Simulation summary

| Crystal | Symmetry | Case | Method | Remark | Result |
|---|---|---|---|---|---|
| the reaction cyclo[CH2CH2CH2CH2CHCH]* → cyclo[CH2CH2CH2CHCHCH]* + H* on Al/Ru-terminated RuAl(110) | - | - | optB88-vdW//rev-vdW-DF2 | the same calculation in rev-vdW-DF2 missed its lab check | activation barrier from the adsorbed reactant 0.28 eV; energy of the transition state relative to the gas-phase reactant -0.98 eV |
| reaction Cu(CH3CH(CH2)CH3)* + H* → Cu* + CH3CH(CH3)CH3* on Al/Cu-terminated θ-CuAl2(101) | - | - | harmonic transition-state theory on rev-vdW-DF2 | this method missed its lab check on barriers; a bond is so stretched that an adsorbate may be little more than its pieces; the barrier may be far too high, as the path may not begin at the reactant's lowest pose; the path may not begin at the reactant's pose | log10 of the forward rate constant in s⁻¹ (200 °C, per site at unit coverages) 2.8; log10 of the forward rate constant in s⁻¹ (300 °C, per site at unit coverages) 4.6; log10 of the forward rate constant in s⁻¹ (400 °C, per site at unit coverages) 5.9 |
| amorphous gallium-zinc oxide (1:2 Ga:Zn) | - | Zn atom (neighbours O at 1.95, 1.98 and 2.03 Å; H at 1.63 Å; nearest metal Zn at 3.07 Å; 1.63 Å from the defect) at an O vacancy holding one H (charge -1; as H on metal; the missing O was bonded to 1 Ga and 3 Zn; nearest metals Zn at 1.8 Å, Zn at 1.9 Å, Ga at 2.3 Å, Zn at 2.4 Å and Zn at 3.3 Å) | LAK on r2SCAN geometries | such values missed their lab check; a learned potential made the glass; metals trap two of the electrons, and in HSE06 such forms are almost never as stable as charge +1; includes a lasting rearrangement of the glass; the sign means little, as η is near 1 | quadrupole coupling C_Q of ⁶⁷Zn 16.0 MHz; field-gradient asymmetry η 0.91 |
| Ru2Al3 | I4/mmm | Os2Al3 prototype, fully relaxed shear in the (010)[100] slip system | RPBE | past the first instability in r2SCAN | true shear stress (at 24.5% shear strain) 21.7 GPa; true shear stress (at 28% shear strain) 23.2 GPa; true shear stress (at 30.3% shear strain) 23.6 GPa; true shear stress (at 31.5% shear strain) 23.6 GPa; true shear stress (at 32.4% shear strain) 23.3 GPa; true shear stress (at 33.2% shear strain) 17.7 GPa |
| cubic BAs | F-43m | Cr_B, most favourable atomic arrangement for each defect charge | hybrid DFT (HSE06) | not checked against measurements | relaxation volume (charge 0) 16.0 Å³; slope of the formation energy with tensile biaxial strain in the (001) plane (charge 0, minimum over orientations) -278 meV/%; slope of the formation energy with tensile biaxial strain in the (001) plane (charge 0, maximum over orientations) -194 meV/%; slope of the formation energy with tensile strain under uniaxial stress along [110] (charge 0, minimum over orientations) -205 meV/%; slope of the formation energy with tensile strain under uniaxial stress along [110] (charge 0, maximum over orientations) -67 meV/% |
| MoP | P-6m2 | Si in solid solution, rich limits from the elemental reference phases or the onset of spontaneous vacancy formation, neglecting secondary compound phases | PBEsol on r2SCAN geometries | the same calculation in r2SCAN missed its lab check; this route is in doubt | equilibrium activation energy of diffusion by Mo vacancies, from its most stable site (Mo-rich) 10.17 eV; equilibrium activation energy of diffusion by Mo vacancies, from its most stable site (P-rich) 5.59 eV |
| clean Ni(111) | - | ordered monolayer of the thiol C6H6S (R-SH → RS* + ½ H2, R = phenyl), coverage 4.81 molecules nm⁻², 2 per surface cell | rev-vdW-DF2 | this kind of calculation missed its lab check | monolayer thickness (from the uncoated surface's top atom to the molecules', not counting H) 5.8 Å |
| the reaction Ti(CH3)Cl3* → TiCl3* + CH3* on Al-terminated Al3Ti(110) precovered with 17.9 Ti per nm² | - | 1.4 nm² cell | RPBE//rev-vdW-DF2 | the saddle has no imaginary mode on a rigid slab; the surface itself rearranges; the clean surface was searched harder than the layer | energy of the transition state less that on the clean surface, both relative to the gas -4.05 eV |
| AsH3 adsorbed on bare Al(111) | - | coverage 0.91 per nm², intact | r2SCAN+rVV10 | some Bader basins are ill defined | net Bader charge on the adsorbate -0.07 e |
| gas-phase abstraction Rh(EtCp)(cod) + OH → Rh(cyclo[C(CHCH3)CHCHCHCH])(cod) + H2O | - | cod: 1,5-cyclooctadiene | ωB97X-D3(BJ) | - | activation entropy at 298 K and 1 bar (from separated reactants, doublet path) -144.4 J/(mol K); zero-point contribution to the activation enthalpy (from separated reactants, doublet path) -4.9 kJ/mol |
| Si–O bond cleavage in SiF3-OSiH3 (a cluster model of SiO2) by F⁻ in aqueous solution | - | 1 extra explicit H2O, 1 M etchant, associative mechanism | LC-ωPBE-D3(BJ)/SMD//B3LYP-D4 | this method missed its lab check; with so few waters the barrier may be far off | Gibbs energy barrier at 25 °C (largest rise from the reactants or any minimum reached first, even off the path) 72.7 kJ/mol; log10 of the Eyring rate per bond in s⁻¹ (25 °C, 1 mol/L of etchant) 0.1 |
| TaSi2 | P6222 | vacancy-mediated migration of rhodium, substitutional on the Si site, paired with a Si vacancy, chemical potentials limited by the elemental phases or spontaneous vacancy formation, competing compounds neglected | DFT (r2SCAN) | this method missed its lab check; diffusion in real samples may be far faster | activation energy of diffusion with equilibrium vacancies (Ta-rich) 1.99 eV; activation energy of diffusion with equilibrium vacancies (Si-rich) 2.68 eV |
| α-quartz SiO2 | P3221 | (P_Si + O_i) complex, total magnetic moment 1 μB for q = 0 and 0 μB for q = -1, metastable configuration at q = 0 | DFT (r2SCAN) | such energies were too low in their lab check | vertical emission energy if radiative (electron capture at charge 0) 2.25 eV; vertical photoionization energy (hole release from charge 0) 4.35 eV |
| first transition state in the aqueous cleavage of the Si-Si bond of Si(OH)3-SiH2PH2 (a cluster model of phosphorus-doped silicon) by water | - | 3 further explicit waters, in pure water, associative path; at this point: Si-O forms | ωB97M-V/SMD//B3LYP-D4 | - | Si-Si Wiberg bond order (bond to the leaving group) 0.88; intrinsic atomic orbital charge on the central Si 1.53 e; intrinsic atomic orbital charge on the leaving Si 0.29 e; Si-O Wiberg bond order (forming bond) 0.22 |
| amorphous Ga-Zn oxide (Ga:Zn = 1:5) | - | Zn atom (bonded to 4 O; 4.00 Å from the defect) at an O vacancy holding two H (charge 0; as two H on metals; the missing O was bonded to 1 Ga and 3 Zn; nearest metals Zn at 1.6 Å, Ga at 2.0 Å, Zn at 2.2 Å, Zn at 2.3 Å and Ga at 3.3 Å) | LAK on r2SCAN geometries | such values missed their lab check; a learned potential made the glass | quadrupole coupling C_Q of ⁶⁷Zn -22.1 MHz |
| first transition state for Ge-Si bond cleavage by F⁻ in the SiGe cluster model GeH2(SiH3)-SiH3 in water | - | 4 further explicit waters, etchant at 1 mol/L, direct path with no adduct; at this point: Ge-F forms, Ge-O forms and Ge-Si breaks | ωB97M-V/SMD//B3LYP-D4 | - | intrinsic atomic orbital charge on the central Ge 0.68 e; intrinsic atomic orbital charge on the leaving Si -0.28 e |
| Ga_As near the Al2O3/In0.5Ga0.5As(110) interface | - | 5.1 Å into the In0.5Ga0.5As from interface 1, the upper (110) face of In0.5Ga0.5As against Al2O3, site bonded to 2 Ga + 2 In | TASK | one site in one model; one charge is only metastable; the same calculation in HSE06 missed its lab check | transition level above valence band of In0.5Ga0.5As (+2/+1) -0.51 eV; transition level above valence band of In0.5Ga0.5As (+1/0) -0.24 eV |
| bare Cu(100) | - | ordered monolayer of the alcohol C12H26O (R-OH → RO* + ½ H2, R = dodecyl), 3.94 molecules per nm², 1 per cell | optB88-vdW on rev-vdW-DF2 geometries | not checked against measurements; noisy by about 0.05 eV | work function of the uncoated surface 4.84 eV |
| H_Ru in Ru(10-10) (site depth 4.6 Å) | - | including vacancy formation, with H sitting at the side of the vacancy | RPBE on rescaled rev-vdW-DF2 geometries | the same calculation in rev-vdW-DF2 missed its lab check on pure metals | substitution energy (H taken from gaseous ½ H2, Ru returned to solid Ru) 2.46 eV |
| Si dangling-bond defect with one Si-O and two Si-Si back bonds near the interface between the HfO2/SiO2 gate dielectric and Si(001) (model 2) | - | 0.5 Å into the Si from interface 1, the upper (001) face of Si against SiO2, total charge 0, reaction: Si• + HF → Si-F + H | HISS + transition-state theory with a kT/h prefactor | one path at one site in one model; the released atom ends up bonded, not free; an end point may not be fully relaxed; not checked against measurements | log10 of the zero-point-corrected reverse rate per second (at 125 °C) -28.2; log10 of the zero-point-corrected reverse rate per second (at 400 °C) -11.2 |
| tetragonal rutile SnO2 | - | Hg_Sn, M_tot = 2 μ_B at q = 0, M_tot = 1 μ_B at q = -1 | hybrid DFT (HSE06) | such barriers missed their lab check, and real ones can be far lower | Marcus capture barrier (electron capture at charge 0) 0.09 eV; classical capture barrier from the configuration-coordinate curves (hole capture at charge -1) 0.27 eV; Marcus capture barrier (hole capture at charge -1) 0.21 eV |
| gas-phase formation of InH2Cl and SiH3Cl from InHCl2 and SiH4 via ligand exchange | - | - | ωB97M-V//ωB97X-D3(BJ) | not checked against measurements | activation enthalpy at 298 K (from separated reactants, singlet path) 77.2 kJ/mol |
| 6-layer stack of BN in Ab Ca Ab Ca Ab Bc stacking | - | site order: bottom to top, uppercase = anion | DFT (LDA) | not checked against measurements | spacing between the facing atomic planes of layers 1 and 2 (from the bottom) 3.225 Å; spacing between the facing atomic planes of layers 2 and 3 (from the bottom) 3.228 Å; spacing between the facing atomic planes of layers 3 and 4 (from the bottom) 3.228 Å; spacing between the facing atomic planes of layers 4 and 5 (from the bottom) 3.229 Å; spacing between the facing atomic planes of layers 5 and 6 (from the bottom) 3.229 Å |
| SiN:H (Si-rich, amorphous, H content 13 at.%, model Si52N56H16) | - | reaction Si-N + HCl → Si-Cl + H-N of one molecule with one Si-N bond, one representative 1.75 Å bond, attacked Si coordinated by 1 H and 3 N, leaving N by 3 Si at 108° and 133° to that bond | r2SCAN+rVV10 | this method missed its lab check on reaction energies; the glass is a bond-switching model | reaction energy (from the free gas and the empty glass, negative if favourable) 0.11 eV |